Computed values

Formula, Space group, System, Functional, Remark, Result, experimental value
Mg2Ag4SnGeSe8, C2, -, r²SCAN, -, hole eff. mass (directional harmonic avg.) 0.355 m₀; optical transition energy (median) 4.726 eV; enthalpy of mixing ΔH_mix from the I-4 end members MgAg2GeSe4 and MgAg2SnSe4 2.456 meV atom⁻¹, -
Mn5Si3-type Y5Si3, -, "Ba-on-Y substitution (15-fold site), 1 in 20", LDA, doubtful: it includes the strain energy of another functional's geometry, substitution energy 1.57 eV, -
BaInSnH, P3m1, "Si-on-In substitution, 1 in 9", PBEsol, doubtful, substitution energy 0.54 eV, -
MgAg2TiSe4, I-4, -, MACE-MPA-0 (machine-learned potential), -, Voigt–Reuss–Hill shear modulus 11.12 GPa; VRH-averaged elastic modulus E 30.49 GPa; elastic tensor component C11 49.74 GPa; elastic tensor component C12 34.86 GPa; elastic tensor component C13 34.86 GPa; elastic tensor component C33 46.75 GPa, -
Hf4CN3, C2/m, "neutral vacancy on the N sublattice (site 1 of 4), 48-atom cell", r²SCAN, -, density of states N(E) averaged over approximately E_F ± 0.4 eV 0.266 states/eV per atom, -
SrNi2Zn3, P6/mmm, "Pt-on-Ni substitution, 1 in 12", LDA, doubtful: it includes the strain energy of another functional's geometry, substitution energy -1.06 eV, -
Cd3HgZnS5 (11-20), R3m, 6.1 Å film, r2SCAN+D3(BJ)-ATM, -, CBM depth below vacuum 4.08 eV, -
Hf2Pt2InSb, I-42d, -, r²SCAN, doubtful, electron effective mass 0.76 m₀, -
CaF2, Pnma, "Sr-on-Ca substitution, 1 in 8", ωB97X, -, computed largest spacing between adjacent energy levels near the Fermi level 14.78 eV; computed E_LUMO − E_HOMO 14.78 eV, undoped CaF2 (Fm-3m): band gap = 12.1 eV (bulk)
NbInS2 (11-20), P-6m2, 6.6 Å film, PBEsol, -, surface energy per unit area 1.20 J/m^2, -
Mg3CdZn4S8, P3m1, "Ag-on-Mg substitution (site 1 of 3), 1 in 9", r2SCAN+D4, "doubtful: the moment doesn't fit the electron count, so bands are partly filled on this k-mesh", computed largest spacing between adjacent energy levels near the Fermi level 2.249 eV; computed E_LUMO − E_HOMO 0.000 eV, -
HfTa2Ge2, P4/mbm, -, r²SCAN, -, volume 17.1 A^3/atom, -
Ba2UMnS4O2, I4/mmm, -, PBEsol, -, computed VBM–CBM gap 0.22 eV, -
Ta2W3Mo2, R-3m, -, PBEsol+DMFT, -, largest long-lived d-shell local moment in the paramagnetic state 0.053 μ_B; max. instantaneous d moment 1.710 μ_B; mass enhancement factor 1.022, -
Ni5Zn2As (1 0 0), I4/mmm, 3.6 Å film, r²SCAN, -, WF 4.69 eV, -
Sr4Cu2Al3 (1 1 0), C2/m, 11.7 Å film, HSEsol, -, density of states N(E) averaged over approximately E_F ± 0.2 eV 0.514 states/eV per atom, -